| Formula | Case | Method | Remark | Initial-state Ga 1s binding energy relative to the average for gallium in the defect-free film [eV] | Defect-induced initial-state shift in the Ga 1s binding energy of the same atom [eV] |
|---|---|---|---|---|---|
| amorphous oxide of Ga and Zn in the atomic ratio 1:5 | Ga atom (bonded to 4 O; 3.57 Å from the defect) at an O vacancy holding one H (charge +1; as H on metal; the missing O was bonded to 1 Ga and 3 Zn; nearest metals Ga at 1.8 Å, Zn at 2.1 Å, Zn at 2.6 Å, Zn at 2.8 Å and Ga at 3.2 Å) | r2SCAN | not checked against measurements; a learned potential made the glass; without the cell's charged background, about 0.2 eV higher per unit of positive charge; with the core hole its sign may differ | 0.11 | 0.01 |
| amorphous mixed oxide of indium, gallium and zinc in the atomic proportions 1:3:6 | Ga atom (bonded to 4 O; 3.78 Å from the defect) at an O vacancy with one H 2.9 Å away (charge -1; as H on metal; the missing O was bonded to 1 Ga and 2 Zn; the metals nearest to the vacant site are Ga at 1.5 Å, Zn at 1.7 Å, Zn at 1.8 Å, Zn at 2.7 Å and Ga at 3.3 Å) | r2SCAN | not checked against measurements; a learned potential made the glass; metals trap two of the electrons, and in HSE06 such forms are almost never as stable as charge +1; without the cell's charged background, about 0.2 eV higher per unit of positive charge; with the core hole its sign may differ | -0.46 | 0.00 |
| amorphous In-Ga oxide (In:Ga = 1:5) | Ga atom (bonded to 4 O; 2.42 Å from the defect) at interstitial H (charge +1; as a hydroxyl; nearest metals Ga at 2.4 Å, Ga at 2.5 Å, Ga at 2.6 Å, In at 2.8 Å and Ga at 2.8 Å) | r2SCAN | not checked against measurements; a learned potential made the glass; without the cell's charged background, about 0.2 eV higher per unit of positive charge; with the core hole its sign may differ | 0.33 | 0.31 |
| amorphous oxide of Ga and Zn in the atomic ratio 2:1 | Ga atom (bonded to 4 O; 3.62 Å from the defect) at an O vacancy (charge 0; the missing O was bonded to 2 Ga and 1 Zn; nearest metals Ga at 1.5 Å, Ga at 1.7 Å, Zn at 2.6 Å, Zn at 3.2 Å and Ga at 3.6 Å) | r2SCAN | not checked against measurements; a learned potential made the glass; with the core hole its sign may differ | -0.20 | -0.01 |
| amorphous InGaZnO4 (cooled at 3 K/ps) | Ga atom (bonded to 5 O; to 4 O without the defect; 2.50 Å from the defect) at an O vacancy (charge +2; the missing O was bonded to 2 In and 1 Ga; nearest metals In at 2.0 Å, Ga at 2.1 Å, Ga at 2.5 Å, In at 2.7 Å and Ga at 3.3 Å) | r2SCAN | not checked against measurements; a learned potential made the glass; without the cell's charged background, about 0.2 eV higher per unit of positive charge; with the core hole its sign may differ | 0.25 | 0.00 |
| amorphous mixed oxide of indium, gallium and zinc in the atomic proportions 5:1:6 | Ga atom (bonded to 4 O; 3.06 Å from the defect) at interstitial H (charge +1; as a hydroxyl; nearest metals In at 2.6 Å, Zn at 2.7 Å, In at 2.8 Å, In at 2.8 Å and Ga at 2.9 Å) | r2SCAN | not checked against measurements; a learned potential made the glass; without the cell's charged background, about 0.2 eV higher per unit of positive charge; with the core hole its sign may differ | 0.43 | 0.06 |
| amorphous oxide of Ga and Zn in the atomic ratio 1:1 | Ga atom (neighbours O at 1.77, 1.82 and 1.88 Å; H at 1.60 Å; nearest metal Zn at 2.93 Å; 1.59 Å from the defect) at an O vacancy holding one H (charge +1; as H on metal; the missing O was bonded to 2 Ga and 1 Zn; nearest metals Ga at 1.6 Å, Ga at 2.0 Å, Zn at 2.5 Å, Zn at 3.1 Å and Zn at 3.3 Å) | r2SCAN | not checked against measurements; a learned potential made the glass; without the cell's charged background, about 0.2 eV higher per unit of positive charge; with the core hole its sign may differ | 0.42 | 0.90 |
| amorphous mixed oxide of indium, gallium and zinc in the atomic proportions 1:4:1 | Ga atom (bonded to 4 O; 3.30 Å from the defect) at an O vacancy holding one H (charge -1; as H on metal; the missing O was bonded to 3 Ga; nearest metals Ga at 1.5 Å, Ga at 2.1 Å, Ga at 2.4 Å, Ga at 3.7 Å and Ga at 3.8 Å) | r2SCAN | not checked against measurements; a learned potential made the glass; metals trap two of the electrons, and in HSE06 such forms are almost never as stable as charge +1; without the cell's charged background, about 0.2 eV higher per unit of positive charge; with the core hole its sign may differ | -0.20 | 0.11 |
| amorphous In-Ga-Zn oxide (In:Ga:Zn = 3:1:2) | Ga atom (bonded to 4 O; 3.47 Å from the defect) at an O vacancy (charge 0; the missing O was bonded to 4 In; nearest metals In at 2.0 Å, In at 2.1 Å, In at 2.2 Å, In at 2.6 Å and Ga at 3.5 Å) | r2SCAN | not checked against measurements; a learned potential made the glass; includes a lasting rearrangement of the glass; with the core hole its sign may differ | 0.01 | -0.01 |
| amorphous In-Ga oxide (In:Ga = 1:2) | Ga atom (bonded to 6 O; 3.85 Å from the defect) at an O vacancy holding one H (charge -1; as H on metal; the missing O was bonded to 2 In and 1 Ga; nearest metals In at 1.6 Å, Ga at 1.8 Å, In at 2.5 Å, Ga at 3.1 Å and Ga at 3.3 Å) | r2SCAN | not checked against measurements; a learned potential made the glass; metals trap two of the electrons, and in HSE06 such forms are almost never as stable as charge +1; without the cell's charged background, about 0.2 eV higher per unit of positive charge; with the core hole its sign may differ | -0.30 | -0.18 |
| amorphous mixed oxide of indium, gallium and zinc in the atomic proportions 2:3:1 | Ga atom (bonded to 4 O; 3.76 Å from the defect) at interstitial H (charge -1; as H on metal; nearest metals In at 1.7 Å, Zn at 2.7 Å, Zn at 2.9 Å, Ga at 3.3 Å and Ga at 3.8 Å) | r2SCAN | not checked against measurements; a learned potential made the glass; usually not the lowest form at this charge; includes a lasting rearrangement of the glass; without the cell's charged background, about 0.2 eV higher per unit of positive charge; with the core hole its sign may differ | 0.02 | -0.02 |
| Ga2O3 in the amorphous phase | Ga atom (bonded to 5 O; 2.40 Å from the defect) at interstitial H (charge -1; as a hydroxyl; nearest metals Ga at 2.4 Å, Ga at 2.6 Å, Ga at 2.8 Å, Ga at 2.8 Å and Ga at 2.9 Å) | r2SCAN | not checked against measurements; a learned potential made the glass; metals trap two of the electrons; without the cell's charged background, about 0.2 eV higher per unit of positive charge; with the core hole its sign may differ | 0.19 | 0.07 |
| amorphous oxide of In and Ga in the atomic ratio 2:1 | Ga atom (bonded to 5 O; 3.73 Å from the defect) at interstitial H (charge -1; as a hydroxyl; nearest metals Ga at 2.5 Å, In at 2.6 Å, In at 2.7 Å, Ga at 2.8 Å and In at 3.5 Å) | r2SCAN | not checked against measurements; a learned potential made the glass; it may ionize in a larger cell; metals trap two of the electrons, and in HSE06 such forms are almost never as stable as charge +1; without the cell's charged background, about 0.2 eV higher per unit of positive charge; with the core hole its sign may differ | 0.11 | -0.06 |
| amorphous In-Ga oxide (In:Ga = 1:1) | Ga atom (bonded to 4 O; 3.53 Å from the defect) at an O vacancy holding one H (charge +1; as H on metal; the missing O was bonded to 1 In and 2 Ga; nearest metals Ga at 1.9 Å, In at 2.2 Å, Ga at 2.4 Å, Ga at 2.9 Å and Ga at 3.5 Å) | r2SCAN | not checked against measurements; a learned potential made the glass; without the cell's charged background, about 0.2 eV higher per unit of positive charge; with the core hole its sign may differ | 0.09 | 0.07 |
| amorphous oxide of Ga and Zn in the atomic ratio 5:1 | Ga atom (bonded to 4 O; 2.97 Å from the defect) at interstitial H (charge -1; as H on metal; nearest metals Ga at 1.5 Å, Ga at 2.4 Å, Ga at 2.6 Å, Ga at 3.0 Å and Ga at 3.1 Å) | r2SCAN | not checked against measurements; a learned potential made the glass; usually not the lowest form at this charge; without the cell's charged background, about 0.2 eV higher per unit of positive charge; with the core hole its sign may differ | -0.27 | -0.11 |
| amorphous mixed oxide of indium, gallium and zinc in the atomic proportions 2:1:2 | Ga atom (bonded to 4 O; 2.98 Å from the defect) at interstitial H (charge -1; as H on metal; nearest metals Zn at 1.7 Å, Zn at 1.8 Å, In at 3.0 Å, Ga at 3.0 Å and In at 3.2 Å) | r2SCAN | not checked against measurements; a learned potential made the glass; usually not the lowest form at this charge; without the cell's charged background, about 0.2 eV higher per unit of positive charge; with the core hole its sign may differ | 0.00 | 0.13 |